Simulation summary

BiSbTe2S (R3m), holes; r2SCAN+SOC (remark: The undoped crystal's own electrons and holes change the coefficient by 10 μV/K or more up to 10¹⁸ per cm³ at 300 K, up to 10¹⁹ at 600 K and up to 10²⁰ at 900 K, and the second set's often at heavier doping and lower temperature too. Those values hang on the gap, and on giving electrons and holes the same relaxation time. r2SCAN usually makes a gap too narrow. HSE06 gives these bands a gap of 0.05 eV); Seebeck coefficient at 600 K (doping 1e+18 per cm³) 16 μV/K
MgTi2O2(PO4)2 (P21/c), free carriers (electrons); HSE06+SOC (remark: The electrons are so heavy that they may hop rather than move in bands, which the calculation assumes); Seebeck coefficient at 600 K (doping 1e+18 per cm³) -770 μV/K; Seebeck coefficient at 600 K (doping 1e+19 per cm³) -572 μV/K; Seebeck coefficient at 600 K (doping 1e+20 per cm³) -374 μV/K; Seebeck coefficient at 600 K (doping 1e+21 per cm³) -180 μV/K
C14 HfAl2 (P63/mmc), holes; HSE06+SOC; Seebeck coefficient at 600 K (doping 1e+18 per cm³) -2 μV/K; Seebeck coefficient at 600 K (doping 1e+19 per cm³) -2 μV/K; Seebeck coefficient at 600 K (doping 1e+20 per cm³) 3 μV/K
Sr2CaTe3 (P-3m1), p-type carriers; HSE06+SOC; Seebeck coefficient at 600 K (doping 1e+18 per cm³) 545 μV/K; Seebeck coefficient at 600 K (doping 1e+19 per cm³) 348 μV/K; Seebeck coefficient at 600 K (doping 1e+20 per cm³) 165 μV/K; Seebeck coefficient at 600 K (doping 1e+21 per cm³) 45 μV/K
BaBi2O6 (Fddd), p-type carriers; HSE06+SOC; Seebeck coefficient at 600 K (doping 1e+18 per cm³) 750 μV/K; Seebeck coefficient at 600 K (doping 1e+19 per cm³) 552 μV/K; Seebeck coefficient at 600 K (doping 1e+20 per cm³) 357 μV/K; Seebeck coefficient at 600 K (doping 1e+21 per cm³) 188 μV/K
C16H24AgKN4O12 (I4/m), free carriers (electrons); HSE06+SOC (remark: The electrons are so heavy that they may hop rather than move in bands, which the calculation assumes); Seebeck coefficient at 600 K (doping 1e+21 per cm³) -88 μV/K
Mo2TeSe2S (P3m1), free carriers (electrons); HSE06+SOC; Seebeck coefficient at 600 K (doping 1e+20 per cm³) 4 μV/K
Sr6ScAl(BO3)6 (R-3), electrons; HSE06+SOC (remark: The electrons are so heavy that they may hop rather than move in bands, which the calculation assumes); Seebeck coefficient at 600 K (doping 1e+18 per cm³) -813 μV/K; Seebeck coefficient at 600 K (doping 1e+19 per cm³) -614 μV/K; Seebeck coefficient at 600 K (doping 1e+20 per cm³) -416 μV/K; Seebeck coefficient at 600 K (doping 1e+21 per cm³) -213 μV/K
FeTiTe (F-43m), free carriers (electrons); HSE06+SOC; Seebeck coefficient at 600 K (doping 1e+18 per cm³) -884 μV/K; Seebeck coefficient at 600 K (doping 1e+19 per cm³) -686 μV/K; Seebeck coefficient at 600 K (doping 1e+20 per cm³) -487 μV/K; Seebeck coefficient at 600 K (doping 1e+21 per cm³) -290 μV/K
LuBiO4 (C2/c), p-type carriers; HSE06+SOC; Seebeck coefficient at 600 K (doping 1e+18 per cm³) 777 μV/K; Seebeck coefficient at 600 K (doping 1e+19 per cm³) 579 μV/K; Seebeck coefficient at 600 K (doping 1e+20 per cm³) 382 μV/K; Seebeck coefficient at 600 K (doping 1e+21 per cm³) 200 μV/K
BaCaO2 (Pnma), electrons; HSE06+SOC; Seebeck coefficient at 600 K (doping 1e+18 per cm³) -548 μV/K; Seebeck coefficient at 600 K (doping 1e+19 per cm³) -351 μV/K; Seebeck coefficient at 600 K (doping 1e+20 per cm³) -168 μV/K; Seebeck coefficient at 600 K (doping 1e+21 per cm³) -63 μV/K
HfGeTe (P4/nmm), free carriers (electrons); HSE06+SOC; Seebeck coefficient at 600 K (doping 1e+18 per cm³) 2 μV/K; Seebeck coefficient at 600 K (doping 1e+19 per cm³) 2 μV/K; Seebeck coefficient at 600 K (doping 1e+20 per cm³) 2 μV/K; Seebeck coefficient at 600 K (doping 1e+21 per cm³) 5 μV/K